DFT results

4H-SiC(0001), with one H on each top Si atom, after adsorbing 12.2 O per nm², reaction O(g) → O(surface), 0.98 nm² cell | r2SCAN+rVV10 (remark: this method missed its lab check on metals; a rebuilt layer, which a real surface needn't reach; on the hexagonally stacked one of this polytype's two terraces) | mean reaction energy (from zero up to this coverage): -7.34 eV
gaseous C2HF, name: fluoroacetylene | binary-encounter-Bethe (BEB) theory on Hartree-Fock orbitals with an ωB97M-V threshold | peak total electron-impact ionization cross section: 4.78 Å²
gas-phase reaction Ru(C6H6) + C6H5OH → RuH(OC6H5)(C6H6), second reactant: a molecular model of a phenolic hydroxyl; surface modeled: an oxidised carbon mask, or a resist | ωB97X-D3(BJ) (ωB97X-V for some structures) (remark: another of the model's groups binds in the highest saddle, which may lie too low) | activation entropy at 298 K and 1 bar (from separated reactants, singlet path): -189.9 J/(mol K) | zero-point contribution to the activation enthalpy (from separated reactants, singlet path): -5.6 kJ/mol
alpha-Al2O3 (R-3c), Mg on Al's site, charge 0, spin 1/2, about C1 symmetry, nucleus: Al with 6 O at 1.85 to 1.95 Å, 1.94 Å from the atom with the most spin | r2SCAN on HSE06 geometries (remark: the isotropic part lacks core polarization) | isotropic ²⁷Al hyperfine coupling a: -13.8 MHz | axial ²⁷Al hyperfine coupling b (A∥ = a + 2b): 0.66 MHz
diamond cubic Si (Fd-3m, #227), point defect Os<sub>i</sub>, charge -1, spin 1/2, about D2d symmetry, nucleus: Si with 4 Si at 2.35 to 2.36 Å, 4.48 Å from the atom with the most spin, mean of 4 alike | PBEsol on HSE06 geometries | net spin on the atom (in its Voronoi cell): 0.004 electrons
electron-impact cracking of WOBr₄ gas to WBr₄⁺ + O + 2e⁻ | CCSD(T)//ωB97X-D3(BJ) (remark: not checked against measurements; some of this molecule's thresholds have a large triples correction) | thermochemical threshold energy at 0 K: 13.79 eV
bare Cu(111), bis(ethylcyclopentadienyl)ruthenium adsorbed on a full inhibitor layer of pyrrole (bound by pyrrole → C4H4N* + ½ H2; 4.0 per nm²), 1.48 nm² cell, gas at 10 Pa | transition-state theory on r2SCAN+rVV10 (remark: not checked against measurements; with estimated vibrations) | log10 of the equilibrium fractional coverage by the intact molecule, ignoring reactions (250 °C): -5.4
bare Ru(0001), Si atom (in C2H6FSi; bonded to F and 2 C, and to Ru of the surface) of reacted SiMe3F (split into C2H6FSi (on Ru) and CH3 (on Ru)), coverage 0.99 per nm² | PBEsol ΔSCF on r2SCAN+rVV10 geometries (remark: not checked against measurements; other products may be lower) | core-level Si 2p3/2 binding-energy shift (relative to Si bonded to F and 3 C in gaseous SiMe3F, after adding the adsorbate-free surface's work function): -1.42 eV
amorphous Ga-Zn oxide (Ga:Zn = 5:1), Ga atom (bonded to 4 O; 3.70 Å from the defect) at an O vacancy holding one H (charge -1; as H on metal; the missing O was bonded to 3 Ga; nearest metals Ga at 1.5 Å, Ga at 1.7 Å, Ga at 1.9 Å, Ga at 3.3 Å and Ga at 3.5 Å) | r²SCAN (remark: such values missed their lab check; a learned potential made the glass; metals trap two of the electrons, and in HSE06 such forms are almost never as stable as charge +1) | quadrupole coupling C_Q of ⁷¹Ga: 27.9 MHz | field-gradient asymmetry η: 0.50
decomposition of surface-bound CH<sub>3</sub>CCH to surface-bound CH<sub>2</sub>CCH and hydrogen adatom on Mo(110) | harmonic transition-state theory on optB88-vdW//rev-vdW-DF2 (remark: the same calculation in rev-vdW-DF2 missed its lab check on barriers) | log10 of the forward rate constant in s⁻¹ (200 °C): 6.4 | log10 of the forward rate constant in s⁻¹ (300 °C): 7.5 | log10 of the forward rate constant in s⁻¹ (400 °C): 8.4 | log10 of the backward rate constant in s⁻¹ (300 °C, per site at unit coverages): 8.0 | log10 of the reaction probability per collision from the gas (300 °C): 0.0
an isolated pair of neutral C and Zr atoms, lowest electronic state found, positive if the Zr end is positive | scalar-relativistic r2SCAN | dipole moment (1.5 Å apart): 5.87 D
trigonal Te (P3<sub>1</sub>21, #152), point defect I<sub>Te</sub>, chemical potentials referenced to the elemental phases | r2SCAN+rVV10 with HSE06 band edges (remark: an unsure finite-size correction; not checked against measurements) | formation energy with Fermi level in mid gap: 0.34 eV | most stable charge with Fermi level in mid gap: 1 e
shorted parallel-plate capacitor made of (0001)-oriented WZ Ga<sub>0.67</sub>Sc<sub>0.33</sub>N and (111)-oriented, nitrogen-terminated TiN electrodes, single-domain ordered alloy film of 8 cation planes, less abundant cation in zigzag chains, atomically sharp contacts to rock-salt TiN strained to the film, first plane at the interface P points away from | r2SCAN+rVV10 (remark: not checked against measurements) | out-of-plane polar cation-anion offset in cation plane 7: 0.56 Å | out-of-plane polar cation-anion offset in cation plane 8: 0.62 Å
aqueous-phase scission of the gallium–arsenic bond in GaCl<sub>2</sub>(H<sub>2</sub>O)-AsH<sub>2</sub> (a molecular model for GaAs) by the OH⁻ ion, 3 further explicit waters, etchant at 1 mol/L, an alternative to the lowest path found, hydrolysis | ωB97M-V/C-PCM//B3LYP-D4 (remark: this method missed its lab check; the metal has fewer neighbors than in many solids, so may react far more easily than its film; the metal may hold too few waters; ωB97M-V's barriers on metals are below measured ones) | Gibbs energy barrier at 25 °C (largest rise from the reactants or any minimum reached first): 152.0 kJ/mol
Si-H bond breaking by aqueous HF<sub>2</sub>⁻ etchant on silicon (Si(SiH<sub>3</sub>)<sub>2</sub>(OH)-H cluster model), 3 extra explicit H2O, [etchant] = 1 M, associative pathway | ωB97M-V/C-PCM//B3LYP-D4 (remark: this method missed its lab check) | Gibbs energy barrier at 25 °C (largest rise from the reactants or any minimum reached first): 54.3 kJ/mol | log10 of the Eyring rate per bond in s⁻¹ (25 °C, 1 mol/L of etchant): 3.3
ZnInGaO4 (R3m), Li on Ga's site, ordered model, charge -2, no free-carrier scattering, 1e20 defects/cm³, averaged over directions | HSE06 (partly with r2SCAN force constants) + T-matrix and Boltzmann transport (remark: the same calculation in r2SCAN missed its lab check on dopants that give free carriers; the defect's scattering is probably a little low; the real, disordered material conducts heat much less well) | lattice thermal conductivity at 300 K (with only the defect's force-constant change): 20.3 W/(m K)
amorphous Ga<sub>2</sub>O<sub>3</sub>, O atom (bonded to 3 Ga at 1.86 to 1.93 Å), quenched sample no. 4, free of defects | LAK on r2SCAN geometries (remark: such values missed their lab check; a learned potential made the glass) | quadrupole coupling C_Q of ¹⁷O: 5.49 MHz
gaseous tris(ethylcyclopentadienyl)yttrium (Y(EtCp)3), Y atom (bonded to 15 C), gas phase, single molecule | r2SCAN+rVV10 | shortest bond length Y-C: 2.65 Å | longest bond length Y-C: 2.73 Å
an O vacancy near the interface of amorphous HfO2 on amorphous SiO2, 0.8 Å into the amorphous SiO2 from interface 1, total charge 0, reaction: the O vacancy + H2 → 2 H on its cations | RPBE + transition-state theory with a kT/h prefactor (remark: one path at one site in one model; the bonds that change differ from those named; may include a change elsewhere in the stack; not checked against measurements) | log10 of the zero-point-corrected forward rate per second (at 125 °C): -22.3 | log10 of the zero-point-corrected forward rate per second (at 400 °C): -7.7 | log10 of the zero-point-corrected reverse rate per second (at 125 °C): -11.1 | log10 of the zero-point-corrected reverse rate per second (at 400 °C): -1.1
AlMe2(OiPr) adsorbed on hydroxylated monoclinic HfO2(-111), with 2.3 terminal OH, 2.3 bridging OH and 2.3 H2O per nm², coverage 0.76 per nm², intact | r2SCAN+rVV10 | net Bader charge on the adsorbate: 0.10 e | vacuum level shift on adsorption: 0.03 eV
aqueous cleavage of the Si-O bond of SiF3-OB(OH)3⁻ (a cluster model of borosilicate glass) by water, neat H₂O, associative path, 3 added explicit H₂O | ωB97M-V/C-PCM//B3LYP-D4 (remark: this method missed its lab check; in ωB97M-V/SMD it lies below a neighboring minimum, so is no barrier from that side) | Gibbs energy of the second transition state relative to the separated reactants (H transfer, 25 °C): 12.2 kJ/mol
monoclinic HfO<sub>2</sub>, space group P21/c, with Ce substituted on 6.25% of the cation sublattice, Hf<sub>30</sub>Ce<sub>2</sub>O<sub>64</sub> SQS supercell, one configuration, matched to the polar phase's (001) plane at +1% biaxial strain, own lowest-energy orientation | r²SCAN (remark: not checked against measurements) | calculated band gap (counting any defect levels): 2.42 eV
Br-substituted IrSi(011) (Si-terminated, one Si → Br, site depth 2.7 Å), c > a > b cell setting | r2SCAN+rVV10 on rescaled rev-vdW-DF2 geometries (remark: the same calculation in rev-vdW-DF2 missed its lab check on pure metals; a whole plane shifted sideways, so it may depend on the slab's size; reference state: a whole plane shifted sideways, so it may depend on the slab's size) | segregation energy (from the like site 4.5 Å deep, negative if this site is favored): 0.73 eV
V_O in a-In-Zn-O (In:Zn = 1:3), 153-atom supercell, sample 2, E<sub>F</sub> at the CBM, referenced to ½O<sub>2</sub> | DD-PBE0 (remark: a learned potential made the glass; not checked against measurements) | lowest formation energy plus long-range migration barrier (charge +2): 3.75 eV
amorphous In-Ga oxide (In:Ga = 1:2), O atom (bonded to 1 In and 3 Ga; 3.58 Å from the defect) at an O vacancy (charge 0; the missing O was bonded to 1 In and 2 Ga; nearest metals Ga at 1.6 Å, Ga at 1.7 Å, In at 2.2 Å, In at 3.3 Å and Ga at 3.5 Å) | r²SCAN (remark: such values missed their lab check; a learned potential made the glass) | quadrupole coupling C_Q of ¹⁷O: 4.82 MHz | field-gradient asymmetry η: 0.13
isolated neutral Sr–Au atom pair, state: lowest found, energy reference: free atoms | scalar-relativistic r2SCAN (remark: not checked against measurements) | interaction energy (0.35 Å apart): 10175.8 eV | interaction energy (0.4 Å apart): 7015.0 eV | interaction energy (0.45 Å apart): 4929.8 eV | interaction energy (0.5 Å apart): 3499.0 eV | interaction energy (0.6 Å apart): 1884.4 eV | interaction energy (0.7 Å apart): 1097.3 eV
gaseous Cd(OH)⁺, singlet, cation of: hydroxocadmium | ωB97X-D3(BJ) | zero-point energy: 0.329 eV
Al(C<sub>2</sub>H<sub>5</sub>)<sub>3</sub>I* ⟶ Al(C<sub>2</sub>H<sub>5</sub>)<sub>3</sub>* + I* at the Al-terminated (110) facet of γ-phase TiAl | optB88-vdW//rev-vdW-DF2 (remark: this method puts whole depositions too far uphill) | reaction energy (each species adsorbed separately): -0.06 eV
zincblende GaN with 33.3% Yb cation substitution, cell and ions relaxed to zero stress, single Ga<sub>32</sub>Yb<sub>16</sub>N<sub>48</sub> SQS cell | r2SCAN+rVV10 (remark: not checked against measurements) | energy relative to the wurtzite phase: 68.0 meV per formula unit
hexagonal WAl<sub>5</sub>(10-11) (P6<sub>3</sub>22, #182), outer planes as cut: W/Al/W/Al at depths of 0.0/0.3/0.6/0.9 Å | optB88-vdW//rev-vdW-DF2 (remark: not checked against measurements) | surface energy (at mid-range chemical potentials): 2.73 J/m2
PdBe5 (F-43m), r2SCAN structure | GGA-PBEsol | mean Fermi velocity: 4.88 ×10⁵ m/s
single CO molecule on a suspended graphene membrane with a nanopore left by one missing six-membered ring and 6 nitrogen atoms replacing the rim carbons | transition-state theory on RPBE-D3(0) on r2SCAN+rVV10 geometries (remark: not checked against measurements; rough, by a factor of ten or more; no tunnelling) | log10 of the rate of crossing the barrier through the sheet in s⁻¹ (per opening, from the gas at 1 bar, 25 °C): -1.3 | log10 of the rate of crossing the barrier through the sheet in s⁻¹ (per opening, from the gas at 1 bar, 400 °C): 2.6